Simulation summary

Calculations on Ca4Bi6O13 (Amm2) (at 10 GPa) with DFT-PBEsol yield a V/N of 14.3 Å³ per atom. Calculations on F6HgNa3 (No. 146) (pressurized to 8 GPa) with DFT-PBEsol yield a V/N of 12.5 Å³ per atom. Calculations on ordered In0.25Ga0.75P0.25Sb0.5As0.25 (No. 25) with DFT-PBEsol (remark: without LO-TO splitting) yield a highest Γ-point phonon frequency of 309 cm-1. With DFT-r2SCAN, we obtain for AsB4PSb2 (No. 121) a formation enthalpy of 0.11 eV per atom. Calculations on BaCu2GaS4 (No. 121) with PET-OMAD-S (machine-learned potential) yield a C44 of 22.23 GPa, a Poisson's ratio νH in the Hill approximation of 0.333, a longitudinal sound speed in the polycrystalline material of 4.542 km s⁻¹, a transverse acoustic velocity vT in polycrystalline form of 2.273 km s⁻¹ and a Debye temperature from elastic constants of 277.6 K. Calculations on AsGa2InP2 (No. 119) (pressurized to 2 GPa) with GFN1-xTB (tight binding) yield a wavenumber of the lowest-lying optical phonon at the Brillouin zone centre (negative if imaginary) of 58.60 cm-1. With EAM (force field), we obtain for AlCu2Ti (No. 129) (remark: doubtful: it relaxed to a cell whose proportions differ from the given one's by over 8%) a C11 of 67.51 GPa, a C12 of 83.71 GPa, a C13 of 75.38 GPa, a C33 of 96.96 GPa and a C44 of 49.57 GPa. Calculations on P4Ru6Zr (No. 187) with DFT-r2SCAN yield a calculated electronic band gap of 0.00 eV. Calculations on Li3Lu2Pt3ScSi3 (No. 44) with DFT-r2SCAN yield a V/N of 15.5 Å³ per atom. With optB88-vdW+SOC, we obtain for HfMnRu2 (No. 123) (at the lattice parameters of NbMnRu2) a net spin moment of 0.83 μ_B/atom. Calculations on MnNiO2 (Cmmm) with MN15-L (remark: doubtful) yield a net spin moment of 1.65 μ_B/atom. Calculations on MoPt (No. 187) with DFT-r2SCAN yield a D(E) averaged from about 0.2 eV below to about 0.2 eV above EF of 0.727 states/eV per atom, a mean Fermi velocity ⟨vF⟩ of 5.894 10⁵ m/s, a Drude plasma energy ħω_p averaged over directions of 7.065 eV, an in-plane Drude plasma frequency of 7.276 eV, a bare c-axis plasma frequency ωp,c of 6.623 eV and an orientationally averaged ρλ figure of merit of 6.490 10⁻¹⁶ Ω m².